When a tin atom occupying an arsenic lattice site in zinc-blende AsGa (space group F-43m) (charge 0, spin 1/2, about C1 symmetry, nucleus: As with 4 Ga at 2.45 to 2.47 Å, 3.99 Å from the atom with the most spin) is calculated with PBEsol on HSE06 geometries (remark: probably depends on the cell's size; sensitive to the k-mesh; the isotropic part lacks core polarization; in a test radical the isotropic part was over 25% off the all-electron value), the ⁷⁵As isotropic hyperfine coupling constant a_iso is 10.7 MHz and the axial hyperfine interaction parameter b for ⁷⁵As (where A∥ = a + 2b) is 14.8 MHz.